Relaxed structures from a DFT study of the etch step (*N)Si(OH)3 + H2O(g) + H2O(g) → *NH + H2O(g) + Si(OH)4(g) (H2O breaking the last Si-N back bond, with a second H2O as the proton's relay; once the site has reacted with 2 H2O) on β-Si3N4(0001) with 6.0 OH and 6.0 NH per nm²

They can include metastable forms, forms that only their symmetry keeps from distorting, and reference structures, such as a clean host or a free molecule. Many lattices were held, and may come from another functional. Learned potentials proposed many of the starting structures, and made any amorphous part.

A slab (44 H, 60 N, 13 O and 45 Si atoms), relaxed in r2SCAN+rVV10 with the first 60 atoms held:
162
Lattice="13.1581 0 0 -6.5791 11.3953 0 0 0 27.5" pbc="T T F"
H 10.91 0.98 6
H 6.86 1.36 6
H 1.97 1.46 6
H 4.33 4.77 6
H 0.28 5.16 6
H 8.55 5.26 6
H -2.25 8.57 6
H 6.86 8.96 6
H 1.97 9.06 6
H 4.55 1.87 6.36
H -0.66 2.73 6.36
H 9.27 3 6.36
H -2.03 5.66 6.36
H 5.92 6.52 6.36
H 2.69 6.8 6.36
H 4.55 9.46 6.36
H -0.66 10.32 6.36
H -3.89 10.6 6.36
N 8.77 0 7.2
Si 10.49 0.21 7.2
Si 7.73 1.38 7.2
Si 1.52 2.21 7.2
N -0.2 2.39 7.2
N 4.61 2.43 7.2
N 8.75 2.78 7.2
N 2.19 3.8 7.2
Si 3.91 4.01 7.2
Si 1.15 5.18 7.2
Si 8.1 6.01 7.2
N -1.97 6.22 7.2
N 6.38 6.19 7.2
N 2.17 6.58 7.2
N 8.768 7.6 7.2
Si -2.67 7.81 7.2
Si 7.73 8.98 7.2
Si 1.52 9.8 7.2
N -0.2 9.99 7.2
N 4.61 10.02 7.2
N -4.41 10.38 7.2
N 4.39 0 8.65
N 10.98 1.02 8.65
N 1.97 1.37 8.65
N 6.78 1.41 8.65
Si 5.06 1.59 8.65
Si -1.15 2.42 8.65
Si 9.25 3.59 8.65
N -2.19 3.8 8.65
N 4.41 4.82 8.65
N 0.2 5.2 8.65
N 8.55 5.17 8.65
Si -1.52 5.39 8.65
Si 5.43 6.22 8.65
Si 2.67 7.38 8.65
N 4.39 7.6 8.65
N -2.17 8.62 8.65
N 1.97 8.97 8.65
N 6.78 9 8.65
Si 5.06 9.19 8.65
Si -1.15 10.02 8.65
Si -3.91 11.18 8.65
N 8.768 0.008 10.105
Si 10.487 0.202 10.097
Si 7.738 1.397 10.095
Si 1.502 2.212 10.094
N -0.223 2.399 10.098
N 4.621 2.411 10.098
N 8.76 2.799 10.102
Si 3.921 3.998 10.111
Si 1.159 5.184 10.108
Si 8.085 6.006 10.098
N -1.961 6.207 10.104
N 6.362 6.205 10.1
N 2.185 6.587 10.098
N -4.383 7.592 10.124
Si -2.661 7.793 10.098
Si 7.74 8.979 10.098
Si 1.513 9.814 10.096
N -0.214 9.986 10.1
N 4.619 10.012 10.103
N -4.376 10.361 10.094
N 2.2 3.799 10.151
N 10.977 1.001 11.546
N 1.993 1.315 11.457
N 6.792 1.438 11.542
N 1.964 8.99 11.543
Si -3.88 11.169 11.547
Si 5.071 1.574 11.555
Si -1.17 2.406 11.559
Si 9.241 3.606 11.566
N 4.444 4.795 11.568
N 0.217 5.201 11.558
N 8.523 5.18 11.553
Si -1.497 5.375 11.565
Si 5.417 6.225 11.561
Si 2.66 7.411 11.557
N -2.152 8.581 11.555
N 6.809 9.039 11.56
Si 5.083 9.2 11.571
Si -1.139 9.981 11.569
N 10.958 3.799 11.662
N 4.386 7.612 11.663
N -2.165 11.368 11.668
H 2.166 1.944 12.234
N 2.122 6.557 12.922
Si 10.454 0.234 13.014
Si 7.721 1.358 13.004
N 4.522 2.411 12.956
N -0.189 2.452 12.955
N 8.743 2.741 12.975
Si 1.15 5.16 13.029
Si 8.127 6.037 13.01
N -2.007 6.227 12.981
N 6.427 6.26 12.962
Si -2.67 7.81 13.022
Si 7.747 8.979 13.025
Si 1.555 9.803 13.02
N -0.154 9.976 12.99
N 4.593 10.068 12.986
N -4.382 10.366 13.002
N 8.757 0.003 13.089
Si 3.966 4.035 13.057
N -4.37 7.616 13.146
H 0.331 1.613 13.173
N 2.291 3.938 13.324
H 4.01 1.799 13.592
H 9.512 2.648 13.641
H -2.499 5.604 13.624
H 6.123 6.982 13.617
H -3.578 10.205 13.615
H -0.446 10.717 13.632
H 1.961 3.079 13.745
H 2.733 6.632 13.736
H 4.125 9.447 13.65
H -0.694 2.772 13.772
H 5.504 5.177 14.136
H 1.925 0.375 14.231
H 5.977 1.917 14.204
H 8.443 4.245 14.223
H -1.292 9.007 14.215
O 10.815 1.104 14.343
O 6.73 1.306 14.302
O 8.631 5.196 14.317
H -0.598 5.717 14.252
O -2.207 8.683 14.323
O 6.778 8.945 14.34
H 6.052 9.587 14.266
O 4.626 4.8 14.35
O 0.178 5.138 14.364
O 2.153 9.093 14.359
H 1.999 8.172 14.603
O 2.085 1.223 14.708
H 11.664 0.972 14.808
H 3.528 5.822 15.498
H 0.645 3.745 15.571
O 2.865 6.487 15.763
O -0.159 0.724 15.906
Si 1.26 1.569 16.077
H 2.142 5.965 16.129
O 1.043 3.154 16.233
H 12.541 0.523 16.729
O 2.01 1.129 17.443
H 2.406 0.257 17.492

A slab (44 H, 60 N, 13 O and 45 Si atoms), relaxed in r2SCAN+rVV10 with the first 60 atoms held:
162
Lattice="13.1581 0 0 -6.5791 11.3953 0 0 0 27.5" pbc="T T F"
H 10.91 0.98 6
H 6.86 1.36 6
H 1.97 1.46 6
H 4.33 4.77 6
H 0.28 5.16 6
H 8.55 5.26 6
H -2.25 8.57 6
H 6.86 8.96 6
H 1.97 9.06 6
H 4.55 1.87 6.36
H -0.66 2.73 6.36
H 9.27 3 6.36
H -2.03 5.66 6.36
H 5.92 6.52 6.36
H 2.69 6.8 6.36
H 4.55 9.46 6.36
H -0.66 10.32 6.36
H -3.89 10.6 6.36
N 8.77 0 7.2
Si 10.49 0.21 7.2
Si 7.73 1.38 7.2
Si 1.52 2.21 7.2
N -0.2 2.39 7.2
N 4.61 2.43 7.2
N 8.75 2.78 7.2
N 2.19 3.8 7.2
Si 3.91 4.01 7.2
Si 1.15 5.18 7.2
Si 8.1 6.01 7.2
N -1.97 6.22 7.2
N 6.38 6.19 7.2
N 2.17 6.58 7.2
N 8.768 7.6 7.2
Si -2.67 7.81 7.2
Si 7.73 8.98 7.2
Si 1.52 9.8 7.2
N -0.2 9.99 7.2
N 4.61 10.02 7.2
N -4.41 10.38 7.2
N 4.39 0 8.65
N 10.98 1.02 8.65
N 1.97 1.37 8.65
N 6.78 1.41 8.65
Si 5.06 1.59 8.65
Si -1.15 2.42 8.65
Si 9.25 3.59 8.65
N -2.19 3.8 8.65
N 4.41 4.82 8.65
N 0.2 5.2 8.65
N 8.55 5.17 8.65
Si -1.52 5.39 8.65
Si 5.43 6.22 8.65
Si 2.67 7.38 8.65
N 4.39 7.6 8.65
N -2.17 8.62 8.65
N 1.97 8.97 8.65
N 6.78 9 8.65
Si 5.06 9.19 8.65
Si -1.15 10.02 8.65
Si -3.91 11.18 8.65
N 8.761 0.008 10.104
Si 10.48 0.208 10.092
Si 7.737 1.401 10.095
Si 1.5 2.208 10.098
N -0.224 2.402 10.101
N 4.624 2.418 10.09
N 8.76 2.804 10.103
Si 3.915 3.996 10.106
Si 1.16 5.189 10.116
Si 8.088 6.001 10.1
N -1.94 6.209 10.109
N 6.362 6.179 10.099
N 2.18 6.593 10.099
N -4.378 7.585 10.121
Si -2.658 7.793 10.102
Si 7.741 8.972 10.107
Si 1.508 9.816 10.094
N -0.216 9.981 10.099
N 4.616 10.019 10.1
N -4.386 10.364 10.092
N 2.195 3.799 10.174
N 10.928 1.039 11.525
N 2.009 1.327 11.457
N 6.79 1.443 11.543
Si 5.068 1.568 11.537
Si 5.411 6.222 11.549
Si 2.69 7.434 11.538
N 1.97 8.997 11.545
Si -1.184 2.401 11.556
Si 9.247 3.605 11.57
N 4.396 4.803 11.574
N 0.251 5.21 11.602
N 8.523 5.177 11.557
Si -1.485 5.384 11.574
N 4.403 7.615 11.608
N -2.152 8.58 11.555
N 6.814 9.002 11.571
Si 5.095 9.21 11.567
Si -1.146 9.983 11.567
Si -3.888 11.165 11.552
N -2.188 3.81 11.67
N -2.168 11.37 11.652
H 2.204 1.938 12.245
N 4.473 2.405 12.915
N 2.227 6.574 12.937
N 4.616 10.101 12.943
Si 10.454 0.237 13.007
Si 7.718 1.36 13.007
N -0.296 2.314 13.01
N 8.745 2.741 12.98
Si 8.112 6.032 13.014
N -2.022 6.24 12.98
N 6.409 6.234 12.955
Si -2.693 7.833 13.027
Si 7.746 8.989 13.048
Si 1.558 9.809 13.025
N -0.153 9.987 12.975
N -4.39 10.343 12.957
N 8.757 0.002 13.121
H 0.502 1.701 13.102
Si 3.939 4.027 13.051
Si 1.189 5.24 13.081
N -4.386 7.603 13.155
H 3.977 1.771 13.542
H 9.525 2.609 13.63
H -0.245 3.105 13.632
N 2.264 3.958 13.578
H -2.534 5.614 13.606
H 2.959 6.6 13.647
H -0.455 10.714 13.627
H 5.985 6.851 13.652
H 5.266 9.962 13.719
H -3.741 10.434 13.732
H -0.67 5.906 14.037
H 5.563 5.101 14.084
H 11.727 1.545 14.164
H 5.953 1.924 14.18
H 8.454 4.223 14.194
H -1.29 9.002 14.217
O 10.872 1.084 14.332
O 6.709 1.321 14.293
O 4.689 4.731 14.336
O 8.606 5.18 14.318
O 0.123 5.383 14.322
O -2.198 8.669 14.337
H 1.741 8.085 14.415
O 2.039 9.006 14.369
O 6.848 9.168 14.392
H 4.011 8.458 14.61
O 2.405 1.581 14.815
H 6.208 8.531 14.769
O 4.642 7.783 14.92
Si 2.046 3.158 15.112
H 2.107 0.927 15.455
H 0.126 4.064 15.632
H 4.13 7.281 15.588
O 0.554 3.197 15.732
H 3.915 4.081 15.836
O 3.064 3.8 16.227
O 2.664 6.55 16.309
H 2.687 5.587 16.48
H 2.247 6.954 17.075

A slab (44 H, 60 N, 13 O and 45 Si atoms), relaxed in r2SCAN+rVV10 with the first 60 atoms held:
162
Lattice="13.1581 0 0 -6.5791 11.3953 0 0 0 27.5" pbc="T T F"
H 10.91 0.98 6
H 6.86 1.36 6
H 1.97 1.46 6
H 4.33 4.77 6
H 0.28 5.16 6
H 8.55 5.26 6
H -2.25 8.57 6
H 6.86 8.96 6
H 1.97 9.06 6
H 4.55 1.87 6.36
H -0.66 2.73 6.36
H 9.27 3 6.36
H -2.03 5.66 6.36
H 5.92 6.52 6.36
H 2.69 6.8 6.36
H 4.55 9.46 6.36
H -0.66 10.32 6.36
H -3.89 10.6 6.36
N 8.77 0 7.2
Si 10.49 0.21 7.2
Si 7.73 1.38 7.2
Si 1.52 2.21 7.2
N -0.2 2.39 7.2
N 4.61 2.43 7.2
N 8.75 2.78 7.2
N 2.19 3.8 7.2
Si 3.91 4.01 7.2
Si 1.15 5.18 7.2
Si 8.1 6.01 7.2
N -1.97 6.22 7.2
N 6.38 6.19 7.2
N 2.17 6.58 7.2
N 8.768 7.6 7.2
Si -2.67 7.81 7.2
Si 7.73 8.98 7.2
Si 1.52 9.8 7.2
N -0.2 9.99 7.2
N 4.61 10.02 7.2
N -4.41 10.38 7.2
N 4.39 0 8.65
N 10.98 1.02 8.65
N 1.97 1.37 8.65
N 6.78 1.41 8.65
Si 5.06 1.59 8.65
Si -1.15 2.42 8.65
Si 9.25 3.59 8.65
N -2.19 3.8 8.65
N 4.41 4.82 8.65
N 0.2 5.2 8.65
N 8.55 5.17 8.65
Si -1.52 5.39 8.65
Si 5.43 6.22 8.65
Si 2.67 7.38 8.65
N 4.39 7.6 8.65
N -2.17 8.62 8.65
N 1.97 8.97 8.65
N 6.78 9 8.65
Si 5.06 9.19 8.65
Si -1.15 10.02 8.65
Si -3.91 11.18 8.65
N 8.764 0.005 10.111
Si 10.483 0.195 10.095
Si 7.74 1.4 10.097
Si 1.501 2.212 10.092
N -0.224 2.39 10.101
N 4.627 2.422 10.092
N 8.767 2.8 10.104
Si 3.916 4.002 10.112
Si 1.16 5.189 10.118
Si 8.09 6.006 10.097
N -1.933 6.209 10.113
N 6.363 6.184 10.096
N 2.173 6.595 10.101
N -4.38 7.594 10.122
Si -2.657 7.793 10.102
Si 7.739 8.981 10.1
Si 1.504 9.813 10.096
N -0.219 9.991 10.096
N 4.617 10.012 10.098
N -4.389 10.373 10.094
N 2.194 3.799 10.168
N 10.97 0.982 11.547
N 2.015 1.344 11.465
N 6.798 1.447 11.547
Si 5.078 1.583 11.543
N 8.568 5.197 11.544
Si 2.673 7.429 11.548
Si -3.887 11.174 11.55
Si -1.187 2.385 11.554
Si 9.251 3.614 11.566
N 4.385 4.811 11.578
N 0.257 5.201 11.609
Si -1.478 5.375 11.577
Si 5.413 6.224 11.555
N 4.385 7.613 11.606
N -2.152 8.587 11.553
N 1.937 8.99 11.553
N 6.807 9.04 11.557
Si 5.084 9.191 11.564
Si -1.157 9.999 11.557
N -2.174 11.387 11.648
N -2.183 3.796 11.667
H 2.368 1.985 12.172
H 0.618 1.831 12.905
N 4.489 2.422 12.922
N 6.446 6.27 12.888
Si 10.455 0.212 13.029
Si 7.724 1.378 13.016
N -0.278 2.291 12.997
N 8.754 2.755 12.978
Si 8.11 6.044 12.992
N -2.01 6.238 12.982
N 2.226 6.572 12.959
Si -2.675 7.833 13.027
Si 7.742 8.978 13.023
Si 1.518 9.829 13.018
N -0.181 10.026 12.968
N 4.558 10.029 12.976
N -4.401 10.361 12.967
N 8.752 0.011 13.14
Si 3.966 4.05 13.073
Si 1.199 5.226 13.093
N -4.369 7.616 13.161
H 4.022 1.781 13.564
H 9.531 2.633 13.631
H -0.234 3.105 13.592
N 2.267 3.932 13.574
H -2.521 5.618 13.615
H 4.147 9.373 13.647
H -0.49 10.749 13.618
H 2.965 6.621 13.672
H -3.687 10.352 13.694
H 5.957 6.352 13.774
H -0.65 5.888 14.071
H 11.766 1.501 14.167
H 5.987 1.985 14.21
H 8.397 4.251 14.209
H -1.282 9.01 14.233
O 10.888 1.083 14.333
O 6.721 1.353 14.306
O 4.735 4.822 14.286
O 8.566 5.205 14.33
O 0.135 5.35 14.339
H 1.849 8.066 14.28
O -2.191 8.675 14.335
H 6.02 9.571 14.258
H 1.753 0.766 14.438
O 1.978 9.024 14.358
O 6.818 9.025 14.371
O 2.39 1.408 14.779
Si 2.041 2.989 15.021
H 4.348 4.62 15.154
O 4.071 7.468 15.151
H 0.18 3.992 15.585
H 4.878 7.112 15.58
H 6.88 7.64 15.619
O 0.575 3.109 15.689
H 7.219 6.149 15.82
H 3.698 8.119 15.754
O 3.23 3.494 16.042
O 6.581 6.831 16.073
H 3.345 3.002 16.86

A slab (44 H, 60 N, 13 O and 45 Si atoms), relaxed in r2SCAN+rVV10 with the first 60 atoms held:
162
Lattice="13.1581 0 0 -6.5791 11.3953 0 0 0 27.5" pbc="T T F"
H 10.91 0.98 6
H 6.86 1.36 6
H 1.97 1.46 6
H 4.33 4.77 6
H 0.28 5.16 6
H 8.55 5.26 6
H -2.25 8.57 6
H 6.86 8.96 6
H 1.97 9.06 6
H 4.55 1.87 6.36
H -0.66 2.73 6.36
H 9.27 3 6.36
H -2.03 5.66 6.36
H 5.92 6.52 6.36
H 2.69 6.8 6.36
H 4.55 9.46 6.36
H -0.66 10.32 6.36
H -3.89 10.6 6.36
N 8.77 0 7.2
Si 10.49 0.21 7.2
Si 7.73 1.38 7.2
Si 1.52 2.21 7.2
N -0.2 2.39 7.2
N 4.61 2.43 7.2
N 8.75 2.78 7.2
N 2.19 3.8 7.2
Si 3.91 4.01 7.2
Si 1.15 5.18 7.2
Si 8.1 6.01 7.2
N -1.97 6.22 7.2
N 6.38 6.19 7.2
N 2.17 6.58 7.2
N 8.768 7.6 7.2
Si -2.67 7.81 7.2
Si 7.73 8.98 7.2
Si 1.52 9.8 7.2
N -0.2 9.99 7.2
N 4.61 10.02 7.2
N -4.41 10.38 7.2
N 4.39 0 8.65
N 10.98 1.02 8.65
N 1.97 1.37 8.65
N 6.78 1.41 8.65
Si 5.06 1.59 8.65
Si -1.15 2.42 8.65
Si 9.25 3.59 8.65
N -2.19 3.8 8.65
N 4.41 4.82 8.65
N 0.2 5.2 8.65
N 8.55 5.17 8.65
Si -1.52 5.39 8.65
Si 5.43 6.22 8.65
Si 2.67 7.38 8.65
N 4.39 7.6 8.65
N -2.17 8.62 8.65
N 1.97 8.97 8.65
N 6.78 9 8.65
Si 5.06 9.19 8.65
Si -1.15 10.02 8.65
Si -3.91 11.18 8.65
N 8.765 0.009 10.114
Si 10.486 0.201 10.098
Si 7.737 1.401 10.098
Si 1.499 2.21 10.097
N -0.226 2.402 10.104
N 4.624 2.421 10.087
N 8.767 2.799 10.104
Si 3.917 3.999 10.109
Si 1.161 5.189 10.118
Si 8.084 6.001 10.101
N -1.938 6.205 10.112
N 6.358 6.185 10.103
N 2.18 6.594 10.101
N -4.38 7.585 10.118
Si -2.659 7.789 10.1
Si 7.742 8.975 10.098
Si 1.504 9.817 10.092
N -0.218 9.99 10.096
N 4.619 10.016 10.096
N -4.387 10.366 10.089
N 2.197 3.8 10.173
N 1.995 1.331 11.458
N 6.788 1.445 11.544
Si 5.064 1.567 11.534
Si 2.678 7.434 11.544
N 1.942 8.993 11.546
Si -3.9 11.171 11.549
N 10.978 0.989 11.55
Si -1.174 2.392 11.57
Si 9.248 3.608 11.571
N 4.404 4.805 11.577
N 0.257 5.207 11.608
N 8.519 5.176 11.558
Si -1.48 5.377 11.578
Si 5.41 6.228 11.561
N 4.394 7.619 11.62
N -2.154 8.579 11.55
N 6.809 9.02 11.553
Si 5.092 9.202 11.558
Si -1.163 9.991 11.554
N -2.182 11.374 11.638
N -2.185 3.8 11.67
H 2.188 1.94 12.248
N 4.463 2.397 12.908
Si 10.448 0.22 13.026
Si 7.711 1.371 13.013
N -0.297 2.328 13.033
N 8.751 2.739 12.976
Si 8.112 6.035 13.017
N -2.017 6.238 12.979
N 6.407 6.259 12.97
N 2.23 6.583 12.952
Si -2.689 7.831 13.024
Si 7.744 8.98 13.025
Si 1.515 9.829 13.008
N -0.184 10.018 12.964
N 4.56 10.045 12.961
N -4.407 10.347 12.953
N 8.745 0.007 13.141
H 0.496 1.714 13.15
Si 3.956 4.025 13.056
Si 1.201 5.24 13.089
N -4.381 7.605 13.144
H 3.961 1.765 13.531
H 9.527 2.61 13.63
N 2.28 3.962 13.585
H -2.524 5.616 13.613
H 6.08 6.969 13.635
H 4.181 9.392 13.645
H -0.493 10.74 13.616
H -0.256 3.125 13.65
H 2.966 6.636 13.672
H -3.757 10.433 13.729
H 5.562 5.176 14.057
H -0.649 5.913 14.058
H 11.716 1.547 14.176
H 5.946 1.949 14.182
H 8.453 4.228 14.204
H 1.766 8.05 14.233
H -1.295 9 14.233
O 10.862 1.082 14.343
O 6.701 1.344 14.297
O 4.743 4.696 14.328
O 8.616 5.183 14.316
O 0.143 5.387 14.335
O -2.204 8.669 14.335
O 1.965 8.997 14.342
H 6.062 9.551 14.335
O 6.803 8.929 14.353
O 2.372 1.564 14.776
Si 2.076 3.15 15.115
O 4.097 7.444 15.099
H 3.523 8.178 15.356
H 2.184 0.926 15.472
H 0.182 4.076 15.721
O 0.595 3.2 15.764
H 3.951 4.095 15.758
H 4.183 6.918 15.921
O 3.159 3.719 16.199
H 3.386 5.246 17.311
O 3.79 6.111 17.495
H 4.403 5.965 18.22

A slab (44 H, 60 N, 13 O and 45 Si atoms), relaxed in r2SCAN+rVV10 with the first 60 atoms held:
162
Lattice="13.1581 0 0 -6.5791 11.3953 0 0 0 27.5" pbc="T T F"
H 10.91 0.98 6
H 6.86 1.36 6
H 1.97 1.46 6
H 4.33 4.77 6
H 0.28 5.16 6
H 8.55 5.26 6
H -2.25 8.57 6
H 6.86 8.96 6
H 1.97 9.06 6
H 4.55 1.87 6.36
H -0.66 2.73 6.36
H 9.27 3 6.36
H -2.03 5.66 6.36
H 5.92 6.52 6.36
H 2.69 6.8 6.36
H 4.55 9.46 6.36
H -0.66 10.32 6.36
H -3.89 10.6 6.36
N 8.77 0 7.2
Si 10.49 0.21 7.2
Si 7.73 1.38 7.2
Si 1.52 2.21 7.2
N -0.2 2.39 7.2
N 4.61 2.43 7.2
N 8.75 2.78 7.2
N 2.19 3.8 7.2
Si 3.91 4.01 7.2
Si 1.15 5.18 7.2
Si 8.1 6.01 7.2
N -1.97 6.22 7.2
N 6.38 6.19 7.2
N 2.17 6.58 7.2
N 8.768 7.6 7.2
Si -2.67 7.81 7.2
Si 7.73 8.98 7.2
Si 1.52 9.8 7.2
N -0.2 9.99 7.2
N 4.61 10.02 7.2
N -4.41 10.38 7.2
N 4.39 0 8.65
N 10.98 1.02 8.65
N 1.97 1.37 8.65
N 6.78 1.41 8.65
Si 5.06 1.59 8.65
Si -1.15 2.42 8.65
Si 9.25 3.59 8.65
N -2.19 3.8 8.65
N 4.41 4.82 8.65
N 0.2 5.2 8.65
N 8.55 5.17 8.65
Si -1.52 5.39 8.65
Si 5.43 6.22 8.65
Si 2.67 7.38 8.65
N 4.39 7.6 8.65
N -2.17 8.62 8.65
N 1.97 8.97 8.65
N 6.78 9 8.65
Si 5.06 9.19 8.65
Si -1.15 10.02 8.65
Si -3.91 11.18 8.65
N 8.765 0.005 10.113
Si 10.484 0.201 10.096
Si 7.737 1.398 10.097
Si 1.499 2.209 10.099
N -0.225 2.4 10.102
N 4.626 2.42 10.092
N 8.765 2.796 10.102
Si 3.915 3.998 10.106
Si 1.159 5.188 10.116
Si 8.087 6.002 10.1
N -1.945 6.207 10.108
N 6.359 6.185 10.102
N 2.185 6.59 10.098
N -4.381 7.588 10.121
Si -2.659 7.793 10.101
Si 7.744 8.979 10.096
Si 1.503 9.814 10.093
N -0.22 9.989 10.1
N 4.616 10.013 10.097
N -4.381 10.367 10.094
N 2.195 3.8 10.171
N 10.976 0.994 11.544
N 2.005 1.333 11.46
N 6.791 1.438 11.545
Si 5.069 1.581 11.547
Si 2.68 7.427 11.539
N 1.946 8.982 11.54
N 6.807 9.021 11.548
Si -1.172 2.395 11.57
Si 9.248 3.601 11.568
N 4.393 4.811 11.57
N 0.246 5.214 11.597
N 8.525 5.172 11.552
Si -1.488 5.377 11.572
Si 5.413 6.221 11.557
N 4.398 7.617 11.645
N -2.157 8.586 11.553
Si 5.091 9.205 11.562
Si -1.155 9.992 11.567
Si -3.895 11.173 11.559
N -2.188 3.799 11.665
N -2.175 11.381 11.664
H 2.163 1.938 12.26
N 4.504 2.437 12.928
N 2.232 6.555 12.94
Si 10.452 0.231 13.022
Si 7.717 1.361 13.012
N -0.279 2.343 13.008
N 8.75 2.735 12.974
Si 8.123 6.023 13.012
N -2.029 6.238 12.97
N 6.417 6.24 12.963
Si -2.693 7.831 13.023
Si 7.739 8.974 13.02
Si 1.538 9.812 13.013
N -0.166 9.993 12.978
N 4.57 10.056 12.966
N -4.417 10.347 12.962
N 8.753 0 13.13
Si 3.921 4.041 13.052
Si 1.173 5.22 13.085
N -4.387 7.603 13.146
H 0.473 1.686 13.158
H 4.006 1.805 13.56
H 9.523 2.616 13.633
N 2.246 3.937 13.564
H -2.525 5.614 13.612
H 3.008 6.498 13.597
H 6.133 6.987 13.601
H 4.127 9.429 13.639
H -0.468 10.72 13.63
H -0.319 3.056 13.723
H -3.758 10.421 13.732
H -0.663 5.923 14.016
H 5.489 5.207 14.087
H 5.965 1.937 14.202
H 8.465 4.227 14.218
H -1.299 8.994 14.234
O 6.714 1.322 14.301
H 11.708 1.523 14.263
O 4.604 4.842 14.32
O 8.627 5.183 14.315
O 0.13 5.416 14.324
H 1.869 8.041 14.259
O -2.21 8.665 14.336
O 6.753 8.913 14.323
O 2.073 8.988 14.318
H 6.049 9.581 14.275
O 10.84 1.084 14.353
O 2.515 1.563 14.741
Si 2.019 3.104 15.088
H 2.257 0.901 15.39
O 0.539 2.946 15.676
H 3.742 4.28 15.83
O 2.985 3.8 16.218
H 0.151 3.674 16.262
H -0.308 5.558 16.449
O -0.365 4.883 17.137
H 2.462 4.63 17.746
H 0.387 5.076 17.742
O 2.011 5.195 18.403
H 2.24 4.84 19.265

A slab (40 H, 60 N, 11 O and 45 Si atoms), relaxed in r2SCAN+rVV10 with the first 60 atoms held:
156
Lattice="13.1581 0 0 -6.5791 11.3953 0 0 0 27.5" pbc="T T F"
H 10.91 0.98 6
H 6.86 1.36 6
H 1.97 1.46 6
H 4.33 4.77 6
H 0.28 5.16 6
H 8.55 5.26 6
H -2.25 8.57 6
H 6.86 8.96 6
H 1.97 9.06 6
H 4.55 1.87 6.36
H -0.66 2.73 6.36
H 9.27 3 6.36
H -2.03 5.66 6.36
H 5.92 6.52 6.36
H 2.69 6.8 6.36
H 4.55 9.46 6.36
H -0.66 10.32 6.36
H -3.89 10.6 6.36
N 8.77 0 7.2
Si 10.49 0.21 7.2
Si 7.73 1.38 7.2
Si 1.52 2.21 7.2
N -0.2 2.39 7.2
N 4.61 2.43 7.2
N 8.75 2.78 7.2
N 2.19 3.8 7.2
Si 3.91 4.01 7.2
Si 1.15 5.18 7.2
Si 8.1 6.01 7.2
N -1.97 6.22 7.2
N 6.38 6.19 7.2
N 2.17 6.58 7.2
N 8.768 7.6 7.2
Si -2.67 7.81 7.2
Si 7.73 8.98 7.2
Si 1.52 9.8 7.2
N -0.2 9.99 7.2
N 4.61 10.02 7.2
N -4.41 10.38 7.2
N 4.39 0 8.65
N 10.98 1.02 8.65
N 1.97 1.37 8.65
N 6.78 1.41 8.65
Si 5.06 1.59 8.65
Si -1.15 2.42 8.65
Si 9.25 3.59 8.65
N -2.19 3.8 8.65
N 4.41 4.82 8.65
N 0.2 5.2 8.65
N 8.55 5.17 8.65
Si -1.52 5.39 8.65
Si 5.43 6.22 8.65
Si 2.67 7.38 8.65
N 4.39 7.6 8.65
N -2.17 8.62 8.65
N 1.97 8.97 8.65
N 6.78 9 8.65
Si 5.06 9.19 8.65
Si -1.15 10.02 8.65
Si -3.91 11.18 8.65
N 8.764 0.006 10.112
Si 10.484 0.2 10.096
Si 7.736 1.398 10.098
Si 1.501 2.21 10.098
N -0.224 2.4 10.102
N 4.626 2.42 10.092
N 8.766 2.796 10.102
Si 3.916 3.998 10.106
Si 1.16 5.187 10.116
Si 8.088 6.002 10.1
N -1.942 6.208 10.11
N 6.359 6.185 10.101
N 2.183 6.591 10.099
N -4.38 7.588 10.118
Si -2.658 7.793 10.102
Si 7.744 8.979 10.096
Si 1.502 9.814 10.093
N -0.22 9.99 10.1
N 4.616 10.012 10.097
N -4.383 10.369 10.094
N 2.196 3.8 10.17
N 10.975 0.994 11.543
N 2.008 1.336 11.46
N 6.79 1.44 11.545
Si 5.068 1.58 11.549
Si 2.677 7.428 11.542
N 1.945 8.984 11.541
N 6.806 9.019 11.547
Si -1.171 2.393 11.568
Si 9.25 3.601 11.568
N 4.396 4.81 11.569
N 0.248 5.209 11.598
N 8.528 5.173 11.55
Si -1.487 5.379 11.576
Si 5.414 6.222 11.557
N 4.395 7.615 11.646
N -2.157 8.587 11.552
Si 5.089 9.204 11.562
Si -1.155 9.993 11.567
Si -3.896 11.173 11.558
N -2.185 3.799 11.669
N -2.176 11.381 11.664
H 2.179 1.946 12.254
N 4.5 2.435 12.931
N 2.222 6.561 12.945
Si 10.45 0.231 13.021
Si 7.716 1.363 13.012
N -0.286 2.322 13.016
N 8.748 2.737 12.974
Si 8.127 6.026 13.009
N -2.022 6.244 12.974
N 6.422 6.244 12.958
Si -2.692 7.835 13.024
Si 7.738 8.975 13.019
Si 1.537 9.814 13.013
N -0.166 9.996 12.977
N 4.567 10.056 12.964
N -4.424 10.35 12.959
N 8.751 0.002 13.13
H 0.486 1.685 13.146
Si 3.93 4.044 13.055
Si 1.176 5.217 13.083
N -4.386 7.605 13.143
H 4.002 1.807 13.565
H 9.522 2.614 13.632
N 2.253 3.938 13.561
H -2.515 5.622 13.619
H 2.997 6.506 13.604
H 6.136 6.987 13.6
H 4.13 9.429 13.641
H -0.471 10.717 13.633
H -0.273 3.08 13.682
H -3.787 10.447 13.744
H 5.501 5.213 14.072
H -0.646 5.915 14.073
H 11.713 1.541 14.205
H 5.97 1.943 14.211
H 8.463 4.23 14.216
O 10.85 1.093 14.342
O 6.714 1.323 14.302
O 4.619 4.847 14.314
O 8.633 5.184 14.312
O 0.135 5.371 14.334
H 1.859 8.05 14.275
O -2.217 8.673 14.337
O 6.753 8.91 14.322
H -1.301 8.99 14.253
O 2.073 8.995 14.321
H 6.058 9.587 14.286
O 2.464 1.583 14.803
Si 2.052 3.154 15.114
H 2.381 0.98 15.548
O 0.535 3.067 15.685
H 0.14 3.924 15.885
H 3.765 4.303 15.906
O 2.993 3.825 16.246
